* gaseous MoMeF, name: fluoro(methyl)molybdenum: ωB97M-V//ωB97X-D3(BJ) change in the cation's energy on relaxing from the neutral's geometry -0.11 eV
* gaseous Bi(OtBu)3, name: tris(tert-butoxo)bismuth: ωB97M-V//ωB97X-D3(BJ) change in the cation's energy on relaxing from the neutral's geometry -0.50 eV
* gaseous Sn(OAc)2, name: bis(acetato)tin: ωB97M-V//ωB97X-D3(BJ) change in the cation's energy on relaxing from the neutral's geometry -0.52 eV
* gaseous Au(PH3), name: (phosphine)gold: ωB97M-V//ωB97X-D3(BJ) change in the cation's energy on relaxing from the neutral's geometry -0.14 eV, change in the anion's energy on relaxing from the neutral's geometry -0.77 eV
* gaseous MgEtCl, name: chloro(ethyl)magnesium: ωB97M-V//ωB97X-D3(BJ) change in the cation's energy on relaxing from the neutral's geometry -0.66 eV
* gaseous TaO, name: tantalum monoxide: ωB97M-V//ωB97X-D3(BJ) change in the cation's energy on relaxing from the neutral's geometry -0.03 eV, change in the anion's energy on relaxing from the neutral's geometry -0.04 eV
* gaseous SeHMe, name: hydrido(methyl)selenium: ωB97M-V//ωB97X-D3(BJ) change in the cation's energy on relaxing from the neutral's geometry -0.02 eV
* gaseous Si(vinyl)F3, name: trifluoro(vinyl)silane: ωB97M-V//ωB97X-D3(BJ) change in the cation's energy on relaxing from the neutral's geometry -0.67 eV
* gaseous GaMe(OSiMe3), name: methyl(trimethylsiloxo)gallium: ωB97M-V//ωB97X-D3(BJ) change in the cation's energy on relaxing from the neutral's geometry -1.29 eV, change in the anion's energy on relaxing from the neutral's geometry -0.45 eV
* gaseous SnCl2(py), name: dichloro(pyridine)tin: ωB97M-V//ωB97X-D3(BJ) change in the cation's energy on relaxing from the neutral's geometry -0.58 eV, change in the anion's energy on relaxing from the neutral's geometry -0.40 eV
* gaseous Rh(cod), name: (1,5-cyclooctadiene)rhodium: ωB97M-V//ωB97X-D3(BJ) change in the cation's energy on relaxing from the neutral's geometry -0.12 eV
* gaseous Ru(EtCp)Et(CO)2, name: dicarbonyl(ethyl)(ethylcyclopentadienyl)ruthenium: ωB97M-V//ωB97X-D3(BJ) change in the cation's energy on relaxing from the neutral's geometry -0.52 eV
* gaseous Zr(OEt)2, name: diethoxozirconium: ωB97M-V//ωB97X-D3(BJ) (remark: a ground state's spin is unsure; spin-contaminated) change in the cation's energy on relaxing from the neutral's geometry -0.21 eV, change in the anion's energy on relaxing from the neutral's geometry -0.33 eV
* gaseous Rh(CO)3(NO), name: tricarbonyl(nitrosyl)rhodium: ωB97M-V//ωB97X-D3(BJ) change in the cation's energy on relaxing from the neutral's geometry -1.47 eV, change in the anion's energy on relaxing from the neutral's geometry -0.90 eV
* gaseous Pt(OH)2, name: dihydroxoplatinum: ωB97M-V//ωB97X-D3(BJ) (remark: a ground state's spin is unsure; spin-contaminated) change in the cation's energy on relaxing from the neutral's geometry -0.26 eV
* gaseous GeMe2I2, name: diiododimethylgermane: ωB97M-V//ωB97X-D3(BJ) change in the cation's energy on relaxing from the neutral's geometry (the cation is rearranged) -0.61 eV
* gaseous LuI2, name: lutetium diiodide: ωB97M-V//ωB97X-D3(BJ) change in the cation's energy on relaxing from the neutral's geometry -0.08 eV, change in the anion's energy on relaxing from the neutral's geometry -0.27 eV
* gaseous BMe(NEt2), name: (diethylamido)(methyl)boron: ωB97M-V//ωB97X-D3(BJ) change in the cation's energy on relaxing from the neutral's geometry -1.43 eV
* gaseous TaCl2(OH), name: dichloro(hydroxo)tantalum: ωB97M-V//ωB97X-D3(BJ) (remark: a ground state's spin is unsure; spin-contaminated) change in the cation's energy on relaxing from the neutral's geometry -0.13 eV, change in the anion's energy on relaxing from the neutral's geometry -0.29 eV
* gaseous ZnH(hmds), name: (bis(trimethylsilyl)amido)hydridozinc: ωB97M-V//ωB97X-D3(BJ) change in the cation's energy on relaxing from the neutral's geometry -0.45 eV
* gaseous CaMe, name: methylcalcium: ωB97M-V//ωB97X-D3(BJ) change in the cation's energy on relaxing from the neutral's geometry -0.04 eV, change in the anion's energy on relaxing from the neutral's geometry -0.02 eV
* gaseous AlF3(C2H4), name: (ethylene)trifluoroaluminium: ωB97M-V//ωB97X-D3(BJ) change in the cation's energy on relaxing from the neutral's geometry (the cation is in loosely held pieces) -1.80 eV
* gaseous TaF5(PMe3), name: pentafluoro(trimethylphosphine)tantalum: ωB97M-V//ωB97X-D3(BJ) change in the cation's energy on relaxing from the neutral's geometry (the cation is in loosely held pieces) -1.52 eV
* gaseous MnO(OH)2, name: dihydroxooxomanganese: ωB97M-V//ωB97X-D3(BJ) (remark: a ground state's spin is unsure; spin-contaminated) change in the cation's energy on relaxing from the neutral's geometry -0.30 eV
* gaseous Sn(tBu)(NMe2)3, name: (tert-butyl)tris(dimethylamido)tin: ωB97M-V//ωB97X-D3(BJ) change in the cation's energy on relaxing from the neutral's geometry -0.54 eV
* gaseous Co(CO)4, name: tetracarbonylcobalt: ωB97M-V//ωB97X-D3(BJ) (remark: a ground state's spin is unsure) change in the cation's energy on relaxing from the neutral's geometry -0.85 eV
* gaseous IrFCl2, name: dichlorofluoroiridium: ωB97M-V//ωB97X-D3(BJ) (remark: a ground state's spin is unsure) change in the cation's energy on relaxing from the neutral's geometry -0.16 eV
* gaseous Ru(C2H4)(CO), name: carbonyl(ethylene)ruthenium: ωB97M-V//ωB97X-D3(BJ) (remark: a ground state's spin is unsure) change in the cation's energy on relaxing from the neutral's geometry -0.20 eV, change in the anion's energy on relaxing from the neutral's geometry -0.46 eV
* gaseous Al(NCO)2, name: bis(isocyanato)aluminium: ωB97M-V//ωB97X-D3(BJ) change in the cation's energy on relaxing from the neutral's geometry -1.14 eV, change in the anion's energy on relaxing from the neutral's geometry -0.55 eV